| Compound | Space group | Case | Functional | Remark | Result |
|---|---|---|---|---|---|
| trigonal Zr<sub>2</sub>TiS<sub>2</sub>Se<sub>4</sub> | P3m1 | tantalum-for-zirconium substitution (next to 6 Se), 1/8 substitution | rVV10 | - | density of electronic states g(E) within roughly 0.4 eV on either side of the Fermi level 0.370 states/eV per atom |
| orthorhombic titanium tin nitride (Ti<sub>3</sub>SnN) | Cmcm | - | hybrid DFT (HSE06) | - | density of electronic states g(E) within roughly 0.4 eV on either side of the Fermi level 0.420 states/eV per atom |
| phi-AgIn2 | I4/mcm | - | rMS-RPBEl | - | density of electronic states g(E) within roughly 0.4 eV on either side of the Fermi level 0.377 states/eV per atom |
| Ti4Pd4Zn | I4/mmm | - | DFT-PBEsol | - | density of electronic states g(E) within roughly 0.4 eV on either side of the Fermi level 0.932 states/eV per atom |
| MoP2 | Cmc21 | As substituting for Mo, 8.33% As | DFT-PBEsol | - | density of electronic states g(E) within roughly 0.4 eV on either side of the Fermi level 0.211 states/eV per atom |
| tetragonal intermetallic Ru<sub>2</sub>Al<sub>3</sub> | I4/mmm | tungsten-for-ruthenium substitution, 1/10 substitution | HSE03 | - | density of electronic states g(E) within roughly 0.4 eV on either side of the Fermi level 0.224 states/eV per atom |
| Sc3As2S | C2/m | - | DFT (LDA) | - | density of electronic states g(E) within roughly 0.4 eV on either side of the Fermi level 0.305 states/eV per atom |
| Fe2NiGa | P4/mmm | Pt substituting for Ni, 25% Pt | DFT (r2SCAN) | - | density of electronic states g(E) within roughly 0.4 eV on either side of the Fermi level 0.596 states/eV per atom; spin polarisation near the Fermi level -44.97 %; cell spin magnetic moment 22.26 Bohr magnetons; maximum atom-resolved spin moment 2.832 Bohr magnetons |
| monoclinic intermetallic SrPd<sub>2</sub>Zn | C2/m | neutral interstitial zinc, supercell size: 36 atoms | BEEF-vdW | - | density of electronic states g(E) within roughly 0.4 eV on either side of the Fermi level 0.339 states/eV per atom |
| tetragonal intermetallic Sc<sub>2</sub>CuAl | P4/mmm | neutral vacancy on the scandium sublattice, supercell size: 32 atoms | DFT (r2SCAN) | - | density of electronic states g(E) within roughly 0.4 eV on either side of the Fermi level 0.635 states/eV per atom |
| tetragonal intermetallic YPd<sub>5</sub>Ga | P4/mmm | - | HISS | - | density of electronic states g(E) within roughly 0.4 eV on either side of the Fermi level 0.221 states/eV per atom |
| orthorhombic iridium molybdenum oxide (IrMoO<sub>5</sub>) | Amm2 | vanadium-for-molybdenum substitution, 1/4 substitution | hybrid DFT (HSE06) | doubtful: the average over energy may be far from the value at the Fermi level itself, and can even change the other way | density of electronic states g(E) within roughly 0.4 eV on either side of the Fermi level 0.186 states/eV per atom |
| orthorhombic vanadium tin sulfide (VSnS<sub>4</sub>) | Imma | neutral vacancy on the vanadium sublattice, supercell size: 36 atoms | DFT (LDA) | - | density of electronic states g(E) within roughly 0.4 eV on either side of the Fermi level 0.492 states/eV per atom; spin polarisation near the Fermi level 7.69 %; cell spin magnetic moment 0.531 Bohr magnetons; maximum atom-resolved spin moment 0.517 Bohr magnetons |
| monoclinic strontium calcium yttrium selenide (SrCa<sub>2</sub>YSe<sub>4</sub>) | P2/m | neutral antisite yttrium on the calcium sublattice (site 1 of 2), supercell size: 32 atoms | DFT (r2SCAN) | - | density of electronic states g(E) within roughly 0.4 eV on either side of the Fermi level 0.275 states/eV per atom |
| trigonal Ta<sub>2</sub>W<sub>2</sub>S<sub>5</sub>Se<sub>3</sub> | P3m1 | neutral vacancy on the selenium sublattice (site 3 of 3), supercell size: 36 atoms | OFR2 | - | density of electronic states g(E) within roughly 0.4 eV on either side of the Fermi level 0.302 states/eV per atom |
| hexagonal intermetallic CaCu<sub>2</sub>Ga<sub>3</sub> | P6/mmm | neutral vacancy on the copper sublattice, supercell size: 36 atoms | HISS | - | density of electronic states g(E) within roughly 0.4 eV on either side of the Fermi level 0.220 states/eV per atom |
| Ta7Mo | Pmmm | neutral Ta-on-Mo antisite, 32-atom cell | hybrid DFT (HSE06) | - | density of electronic states g(E) within roughly 0.4 eV on either side of the Fermi level 0.961 states/eV per atom |
| monoclinic intermetallic V<sub>6</sub>Pd<sub>3</sub>NiAg<sub>2</sub> | C2/m | - | hybrid DFT (HSE06) | - | density of electronic states g(E) within roughly 0.4 eV on either side of the Fermi level 0.527 states/eV per atom; mixing energy relative to V<sub>2</sub>PdAg and V<sub>2</sub>PdNi in the P4/mmm structure -13.97 meV per atom |
| hexagonal zirconium iron aluminum silicide (Zr<sub>3</sub>FeAl<sub>3</sub>Si<sub>2</sub>) | P-62m | hafnium-for-zirconium substitution, doped with 11.1% hafnium | hybrid DFT (HSE06) | - | density of electronic states g(E) within roughly 0.4 eV on either side of the Fermi level 0.416 states/eV per atom |
| hexagonal lanthanum lead selenide (La<sub>5</sub>Pb<sub>3</sub>Se) | P6<sub>3</sub>/mcm | neutral vacancy on the lead sublattice, supercell size: 36 atoms | r2SCAN+SOC | - | density of electronic states g(E) within roughly 0.4 eV on either side of the Fermi level 0.817 states/eV per atom |
| trigonal chromium titanium hafnium nitride (CrTiHfN<sub>3</sub>) | P3m1 | - | hybrid DFT (HSE06) | not the ground state | density of electronic states g(E) within roughly 0.4 eV on either side of the Fermi level 0.230 states/eV per atom; spin polarisation near the Fermi level -14.80 %; maximum atom-resolved spin moment 2.512 Bohr magnetons |
| Ca2Pd3Si | R-3m | neutral Ca vacancy, 24-atom cell | MS0 | - | density of electronic states g(E) within roughly 0.4 eV on either side of the Fermi level 0.326 states/eV per atom |
| tetragonal intermetallic TiFePt<sub>2</sub> | P4/mmm | nickel-for-iron substitution, 1/8 substitution | DFT (LDA) | - | density of electronic states g(E) within roughly 0.4 eV on either side of the Fermi level 0.655 states/eV per atom; spin polarisation near the Fermi level -63.98 %; cell spin magnetic moment 12.89 Bohr magnetons; maximum atom-resolved spin moment 2.158 Bohr magnetons |
| Ca3Cu2O4Br2 | I4/mmm | neutral Ca vacancy (8-fold site), 33-atom cell | HSE06+D3(BJ) | - | density of electronic states g(E) within roughly 0.4 eV on either side of the Fermi level 0.142 states/eV per atom |
| orthorhombic intermetallic Rh<sub>3</sub>Al<sub>2</sub>Pt<sub>22</sub> | Fmm2 | middle pair | optPBE-vdW | - | density of electronic states g(E) within roughly 0.4 eV on either side of the Fermi level 1.166 states/eV per atom |
| cubic lanthanum thallium carbide (La<sub>3</sub>TlC) | Pm-3m | - | HSEsol | - | density of electronic states g(E) within roughly 0.4 eV on either side of the Fermi level 0.489 states/eV per atom |
| trigonal scandium tin sulfide (Sc<sub>6</sub>Sn<sub>2</sub>S) | P-3m1 | - | AM05 | - | density of electronic states g(E) within roughly 0.4 eV on either side of the Fermi level 1.097 states/eV per atom |
| tetragonal vanadium germanide (VGe<sub>2</sub>) | I4/mmm | - | HSEsol | - | density of electronic states g(E) within roughly 0.4 eV on either side of the Fermi level 0.343 states/eV per atom |
| hexagonal intermetallic MgAuIn | P-62m | neutral antisite magnesium on the gold sublattice (next to 3 In and 6 Mg), supercell size: 27 atoms | DFT-PBEsol | - | density of electronic states g(E) within roughly 0.4 eV on either side of the Fermi level 0.315 states/eV per atom |
| V2AlC MAX phase | P63/mmc | Mo substituting for Al, 1 in 8 | DFT (LDA) | - | density of electronic states g(E) within roughly 0.4 eV on either side of the Fermi level 0.586 states/eV per atom |
| tetragonal intermetallic HfPt<sub>5</sub>Al | P4/mmm | palladium-for-platinum substitution (11-fold site), 1/20 substitution | DFT (r2SCAN) | - | density of electronic states g(E) within roughly 0.4 eV on either side of the Fermi level 0.327 states/eV per atom |
| monoclinic intermetallic IrCo<sub>2</sub>Cu<sub>2</sub>Al<sub>5</sub> | C2/m | - | SG4 | - | density of electronic states g(E) within roughly 0.4 eV on either side of the Fermi level 0.478 states/eV per atom |